DFT results

Sc solute at the Σ7(21-30)[0001] STGB in hcp Ru, substituting on the most open Ru site, one solute atom per 0.61 nm² by DFT-r2SCAN (remark: this method missed its lab check) => solute binding energy relative to a substitutional site in bulk Ru, negative if bound -2.06 eV
Co at the coincidence-site interface formed by Ru(0001) and WC-structure TaN(0001) with N termination, substituting on the most open Ru site, one solute atom per 1.01 nm², matched at 16:13 surface cells, rotated by 13.9°, TaN strained by 2.2% and 2.2% by DFT-r2SCAN (remark: not checked against measurements; an idealized interface, with no sites tried inside the TaN) => solute binding energy relative to a substitutional site in bulk Ru, negative if bound -0.06 eV
Mo at the coincidence-site-lattice interface Ru(0001)/β-Si$_{3}$N$_{4}$(0001), substituting for Ru 0.9 Å from the interface plane, one solute atom per 1.58 nm², matched at 25:3 surface cells, rotated by 30°, Si3N4 strained by 2.6% and 2.6% by DFT-r2SCAN (remark: not checked against measurements; an idealized interface, with no sites tried inside the Si3N4) => solute binding energy relative to a substitutional site in bulk Ru, negative if bound -0.46 eV
tantalum at the coincidence-lattice interface of ruthenium (0001) with the nitrogen-terminated (111) face of TiN, substituting on the most compressed Ru site, one solute atom per 1.01 nm², matched at 16:13 surface cells, rotated by 13.9°, TiN strained by 0.3% and 0.3% by DFT-r2SCAN (remark: not checked against measurements; an idealized interface, with no sites tried inside the TiN) => solute binding energy relative to a substitutional site in bulk Ru, negative if bound -1.66 eV
Ta segregated to the coincidence interface between Ru(0001) and Si-terminated 3C-SiC(111), one solute atom per 0.76 nm², matched at 4:3 surface cells, rotated by 30°, SiC strained by 1.4% and 1.4% by RPBE (remark: not checked against measurements; an idealized interface, with no sites tried inside the SiC) => segregation energy at the most stable site, relative to a substitutional site in bulk Ru (negative = favorable segregation) -0.83 eV
Ti at the coincidence interface of Ru(0001) with Al-terminated α-Al2O3(0001), one solute atom per 0.76 nm², matched at 3:1 surface cells, rotated by 30°, Al2O3 strained by -1.6% and -1.6% by DFT-r2SCAN (remark: not checked against measurements; an idealized interface, with no sites tried inside the Al2O3; the cell's two interfaces act on each other across the thin layer) => segregation energy at the most stable site, relative to a substitutional site in bulk Ru (negative = favorable segregation) -0.63 eV